First-principles data

When the band of the antisymmetric Mo-N stretch of NH2 bonded to two Mo (one mode per cell) at the reacting site after the step NH3 → NH2* + H* (NH3 dissociates at a bond to H) on Mo(110) (clean) (1.1 nm² cell) is calculated with r2SCAN+rVV10 (remark: the product may have lower forms), the average length of the stretching bonds is 2.171 Å and the Cartesian interatomic force constant along the bond is 7.6 eV/Å². We ran r2SCAN ΔSCF on r2SCAN+rVV10 geometries on a Pt atom (bonded to 8 C) of intact adsorbed Pt(MeCp)Me3 on bare α-Al2O3 (0001) substrate (coverage 0.73 per nm²) (remark: its lab check passed, but had no case like this; its calibration, in a metal, may not carry over; less sure for a transition metal in a compound) and found that its binding energy Eb of the platinum 4f7/2 level with respect to the vacuum level of the surface without adsorbates (calibrated to one measured line) is 79.15 eV. When the reaction H(g) + Cl* → HCl(g) (abstraction by a radical) at a surface Si atom on strained Si0.75Ge0.25(001)-(2×1):Cl, lattice-matched in plane to Si (strain −1.0%) (2.36 nm² cell) is calculated with HSE06-D3(BJ)//r2SCAN+rVV10 with a ωB97M-V cluster correction (remark: r2SCAN+rVV10 missed its lab check on barriers; one random arrangement of the alloy), the activation energy from the adsorbed state is 0.52 eV, the apparent activation energy (TS relative to the separated reactants) is 0.53 eV, the reverse barrier from the adsorbed products is 1.09 eV and the Ea,overall incl. desorption (largest energy increase from any state to a later one) is 0.53 eV. When Co on Al's site in Al3Ti (I4/mmm) (the 2b Al site, D022 structure) is calculated with GGA-PBEsol, the on-site magnetic moment of the Co point defect, component along the net moment of the supercell is 1.52 μB. We ran DLPNO-CCSD(T)/CBS//B3LYP-D4 plus ωB97M-V/SMD solvation on OH⁻ attack on Si(SiH3)3–F (molecular model of silicon after a halogen etch) in water with rupture of the Si–F bond (1 further explicit water, etchant at 1 mol/L, associative path) (remark: this method missed its lab check; no saddle was found, so a constrained structure stands in for it; with so few waters the separated reactants lie too high, so the etchant seems too reactive) and found that its free energy of TS1 (Si–O formation with H transfer) relative to the isolated reactants at 25 °C is 33.0 kJ mol⁻¹. When the gas-phase reaction Mo(CO)5 + cyclo[NHSiH2NHSiH2] → MoH(cyclo[NSiH2NHSiH2])(CO)5 (second reactant: a molecular model of a silazane ring of two Si; surface modeled: silicon nitride) is calculated with transition-state theory with Eckart tunneling on PBE0-D3(BJ)//ωB97X-D3(BJ) (remark: not checked against measurements; a structure keeps a stray imaginary mode), the log10 of the high-pressure-limit rate constant (cm³ molecule⁻¹ s⁻¹) at 100 °C is -26.2, the log10 of the high-pressure-limit rate constant (cm³ molecule⁻¹ s⁻¹) at 200 °C is -23.8, the log10 of the high-pressure-limit rate constant (cm³ molecule⁻¹ s⁻¹) at 300 °C is -22.2 and the log10 of the high-pressure-limit rate constant (cm³ molecule⁻¹ s⁻¹) at 400 °C is -21.0. When tetragonal (P42/nmc) HfO2 with Y on 9.38% of the cation sites and P on 9.38% of the cation sites (stress-free, one quasi-random Hf26Y3P3O64 cell) is calculated with HSE (remark: not checked against measurements; the tetragonal cell is distorted, and is tetragonal only on average), the shortest lattice parameter of the pseudocubic cell is 5.100 Å, the intermediate pseudo-cubic cell parameter is 5.112 Å and the largest pseudocubic lattice parameter is 5.196 Å. We ran r²SCAN on an In atom (bonded to 6 O at 2.04 to 2.30 Å) in amorphous indium gallium zinc oxide with an atomic ratio of In:Ga:Zn = 4:2:3 (defect-free, quenched sample 6) (remark: such values missed their lab check, which had only other elements; a learned potential made the glass; the sign means little, as η is near 1) and found that its ¹¹⁵In nuclear quadrupole coupling constant (C_Q) is 238 MHz and its electric-field-gradient (EFG) asymmetry η is 0.90. We ran r2SCAN+rVV10 on a C atom (in C2H6ClSi; bonded to 3 H and Si; one of 2 alike) of reacted SiMe2Cl2 (split into C2H6ClSi (on Co) and Cl (on Co and Si)) on CoSi2(111) (bare, Si-Co-Si termination) (coverage 0.91 per nm²) (remark: other products may be lower) and found that its d(C–H) is 1.09 Å, its d(C–Si) is 1.88 Å and its vertical offset Δz from the highest non-H atom of the pre-adsorption surface is 2.8 Å. We ran transition-state theory on r2SCAN+rVV10 on the reaction Si2H5* + H* → SiH2* + SiH4(g) (elimination from an adsorbed fragment; the group's SiH3 leaves with the other site's H) at two neighbouring rebonded atoms at a step's foot (Si-Si2H5 and Si-H) on stepped Si(001)-(2×1) with rebonded SB steps, H-terminated except at the reaction site (4.73 nm² cell) (remark: not checked against measurements) and found that its log10 of k in 1/s for the activated step at a temperature of 400 °C is -7.5, its log10 of k in 1/s for the activated step at a temperature of 600 °C is -3.1, its log10 of k in 1/s for the activated step at a temperature of 800 °C is -0.3 and its log10 of k in 1/s for the activated step at a temperature of 1000 °C is 1.6. We ran r2SCAN+rVV10 on H2 adsorbed on (2×2) oxygen-covered Ru(0001) surface (¼ ML in threefold hcp sites) (1.01 nm² cell) (remark: not checked against measurements) and found that its molecular E_ads, negative for exothermic adsorption is -0.70 eV. When Sr-doped wurtzite Zn0.67Mg0.33O with Sr on 8.33% of cation sites (stress-free, one quasi-random Zn28Mg16Sr4O48 cell) is calculated with r2SCAN+rVV10 (remark: not checked against measurements), the kt^2 is 15.8 %.